Calculated properties

Crystal	Space group	System	Theory	Remark	Result
rutile SnO2	P42/mnm	N_O-Sb_Sn associate	r²SCAN	N_O–Sb_Sn(+6) may not be converged; the host may rearrange around N_O–Sb_Sn(+6)	(6+/1+) charge transition level above the VBM -0.44 eV
strontium manganese antimonide SrMn2Sb2	P-3m1	(10-12) surface, Sb-terminated, with Mn beneath	r2SCAN+rVV10	-	γ_surf 0.83 J/m2
β-Ga2O3	-	interstitial Ca (Ca_i) diffusion, 2+ charge state	HSE06	this method missed its lab check	diffusion barrier along [0 1 0] 0.62 eV
SmCsSiS4	P212121	V_Si defect, in the growth environment that most promotes this defect	r2SCAN+rVV10 with HSE06 band edges	-	formation energy at the VBM for charge state +2 -0.77 eV; formation energy at the VBM for charge state +1 0.59 eV; formation energy at the VBM for charge state 0 1.55 eV; formation energy at the VBM for charge state -1 4.02 eV; formation energy at the VBM for charge state -2 6.03 eV; formation energy at the VBM for charge state -3 9.61 eV
cuprite (Cu2O)	-	Zn_Cu-V_Cu associate	r²SCAN	-	complex binding energy for (Zn_Cu-V_Cu)⁰ from Zn_Cu¹⁺ + V_Cu¹⁻ (energy cost of separating the pair) 1.30 eV
Rh2Ti2SbAs	Pm	V_Ti defect, Wyckoff position 1b at (0.63, 0.5, 0.88), most favourable chemical potential limit for the defect	r2SCAN with HSE06 band edges	further charges may be stable	formation energy at the VBM for charge state -4 4.24 eV
MoW2Se2S4	P-6m2	N_S defect, 2h site at (1/3, 2/3, 0.41)	r2SCAN+rVV10 with HSE06 band edges	-	number of unpaired electrons in the 0 charge state 1; number of unpaired electrons in the -1 charge state 0.00
ZrNAt	Pmmn	-	r2SCAN+rVV10	-	E_exfol 17.2 meV/Å^2; energy cost per atom of exfoliating a layer 45 meV/atom; ionisation energy I of the free-standing layer 5.44 eV